Calculated properties

KTlO (C2/m), -3.6% [010] uniaxial strain, lateral dimensions fixed | PET-OMat-S (machine-learned potential) | total energy per atom referenced to zero strain: 5.097 meV/atom | uniaxial stress (+ tensile, − compressive): -1.886 GPa
Ti2WAl2 (C2/m), -1.2% biaxial strain in the (001) plane | PET-OMat-S (machine-learned potential) | total energy per atom referenced to zero strain: 4.087 meV/atom | ⟨σ_∥⟩ (tension positive): -3.450 GPa
Sc2Cu6Ge (C2/m), +1.5% [100] uniaxial strain | r2SCAN meta-GGA (remark: doubtful) | total energy per atom referenced to zero strain: 1.481 meV/atom
RhNi4 (I4/mmm), under biaxial strain of -2% in the (001) plane | SevenNet-l3i5 (machine-learned potential) | total energy per atom referenced to zero strain: 4.857 meV/atom | ⟨σ_∥⟩ (tension positive): -3.607 GPa
L10 FeNi, -1.2% [001] uniaxial strain | EAM (force field) | total energy per atom referenced to zero strain: 0.472 meV/atom | uniaxial stress (+ tensile, − compressive): -1.172 GPa
Ir2Rh4Al3Ga3 (Pmmm), +2.4% [100] uniaxial strain | HSE06 hybrid DFT | total energy per atom referenced to zero strain: 5.710 meV/atom | uniaxial stress (+ tensile, − compressive): 4.232 GPa
CoPt6Sn (P4/mmm), under biaxial strain of +2% in the (001) plane, other dimensions fixed | PET-OMat-S (machine-learned potential) | total energy per atom referenced to zero strain: 15.98 meV/atom | ⟨σ_∥⟩ (tension positive): 7.730 GPa
ordered Hg0.25Zn0.75S (P3m1), under biaxial strain of +2% in the (0001) plane | CHGNet 0.3.0 (machine-learned potential) | total energy per atom referenced to zero strain: 4.785 meV/atom | ⟨σ_∥⟩ (tension positive): 1.703 GPa
CrPt4 (P-1), under biaxial strain of -3.6% in the (100) plane | MACE-MPA-0 (machine-learned potential) | total energy per atom referenced to zero strain: 41.21 meV/atom | ⟨σ_∥⟩ (tension positive): -12.52 GPa
PbCd2STe2 (Imm2), +1.5% biaxial strain in the (001) plane, other dimensions held | PET-OMAD-S (machine-learned potential) | total energy per atom referenced to zero strain: 3.904 meV/atom | ⟨σ_∥⟩ (tension positive): 1.158 GPa
stannite Cu2HgSnTe4, +1.2% [001] uniaxial strain | SOGGA | total energy per atom referenced to zero strain: 0.415 meV/atom | uniaxial stress (+ tensile, − compressive): 0.407 GPa
La2Pt2Pd4B (I4/mmm), under biaxial strain of +1% in the (001) plane | PET-MAD-S 1.6 (machine-learned potential) | total energy per atom referenced to zero strain: 1.830 meV/atom | ⟨σ_∥⟩ (tension positive): 1.648 GPa
Sn6GeSi5 (P3m1), under biaxial strain of -1.5% in the (11-20) plane | PET-MAD-S 1.6+D3(BJ) (machine-learned potential) | total energy per atom referenced to zero strain: 4.333 meV/atom | ⟨σ_∥⟩ (tension positive): -1.716 GPa
CoNiAgSb4 (C2/m), under biaxial strain of +0.5% in the (010) plane | PET-OMat-S (machine-learned potential) | total energy per atom referenced to zero strain: 0.366 meV/atom | ⟨σ_∥⟩ (tension positive): 0.536 GPa
GaBN2 (P-4m2), +2% [110] uniaxial strain, lateral dimensions fixed | SCAN+rVV10 | total energy per atom referenced to zero strain: 3.745 meV/atom | uniaxial stress (+ tensile, − compressive): 8.181 GPa
ZrAu3 (Pmmn), -3% biaxial strain in the (010) plane | MACE-MPA-0 (machine-learned potential) | total energy per atom referenced to zero strain: 14.68 meV/atom | ⟨σ_∥⟩ (tension positive): -3.689 GPa
TiMo3 (Fm-3m), under biaxial strain of +1% in the (111) plane | MACE-MPA-0 (machine-learned potential) | total energy per atom referenced to zero strain: 2.580 meV/atom | ⟨σ_∥⟩ (tension positive): 2.624 GPa
LiLu2NbO6 (P2_1/c), under biaxial strain of +1.6% in the (010) plane | r2SCAN meta-GGA | total energy per atom referenced to zero strain: 3.050 meV/atom | ⟨σ_∥⟩ (tension positive): 2.598 GPa
magnesium aluminum oxide spinel, under biaxial strain of -0.5% in the (110) plane | r2SCAN meta-GGA | total energy per atom referenced to zero strain: 0.709 meV/atom | ⟨σ_∥⟩ (tension positive): -2.144 GPa
Mg2Hg3Zn2Te7 (R3m), -2.25% biaxial strain in the (10-10) plane | DFT (PBEsol) | total energy per atom referenced to zero strain: 6.946 meV/atom | ⟨σ_∥⟩ (tension positive): -1.520 GPa
Hf5Cd4Al (P4/mmm), under biaxial strain of +1.5% in the (001) plane | PET-MAD-S 1.6 (machine-learned potential) | total energy per atom referenced to zero strain: 4.676 meV/atom | ⟨σ_∥⟩ (tension positive): 2.385 GPa
FeIr6Cu (P4/mmm), -3.6% [110] uniaxial strain | PET-OMat-S (machine-learned potential) | total energy per atom referenced to zero strain: 24.64 meV/atom | uniaxial stress (+ tensile, − compressive): -17.12 GPa
Ti4CN3 (Cmmm), +1.6% [010] uniaxial strain, lateral dimensions fixed | PET-OMAD-S (machine-learned potential) | total energy per atom referenced to zero strain: 4.100 meV/atom | uniaxial stress (+ tensile, − compressive): 8.397 GPa
MgIn2HfO6 (R-3), -0.5% [1-100] uniaxial strain | DFT (PBEsol) | total energy per atom referenced to zero strain: 0.229 meV/atom | uniaxial stress (+ tensile, − compressive): -1.007 GPa
Cd2Zn3STe4 (R3m), shear strain of +2.25% between the [1-100] and [11-20] directions | Stillinger-Weber (force field) | total energy per atom referenced to zero strain: 0.907 meV/atom | shear stress σ_s: 0.458 GPa
tetragonal calcium titanium oxide perovskite, +1.5% [110] uniaxial strain | r²SCAN+D3(BJ) | total energy per atom referenced to zero strain: 2.267 meV/atom | uniaxial stress (+ tensile, − compressive): 4.310 GPa
Sr4Zr3O10 (I4/mmm), +2% uniaxial strain along [110] | PET-MAD-S 1.6 (machine-learned potential) | total energy per atom referenced to zero strain: 3.562 meV/atom | uniaxial stress (+ tensile, − compressive): 3.820 GPa
CdZnSe2 (P3m1), -3.6% biaxial strain in the (0001) plane, other dimensions held | PET-OMat-S+D3(BJ) (machine-learned potential) | total energy per atom referenced to zero strain: 27.17 meV/atom | ⟨σ_∥⟩ (tension positive): -5.100 GPa
MnCoNi2 (Pmmm), +0.75% biaxial strain in the (001) plane | MACE-MPA-0 (machine-learned potential) | total energy per atom referenced to zero strain: 1.538 meV/atom | ⟨σ_∥⟩ (tension positive): 2.861 GPa
Cd3Hg2S5 (Imm2), +1.5% biaxial strain in the (001) plane | DFT (PBEsol) | total energy per atom referenced to zero strain: 1.447 meV/atom | ⟨σ_∥⟩ (tension positive): 0.660 GPa
lithium tetraselenophosphate (Li3PSe4) (Pmn2_1), under biaxial strain of -2.4% in the (010) plane, other dimensions fixed | HSE06 hybrid DFT (remark: doubtful: two programs disagree under PBEsol) | total energy per atom referenced to zero strain: 5.404 meV/atom
HfZrV6Ge4 (Amm2), under biaxial strain of +1.2% in the (001) plane | HSE06 hybrid DFT | total energy per atom referenced to zero strain: 4.366 meV/atom | ⟨σ_∥⟩ (tension positive): 3.798 GPa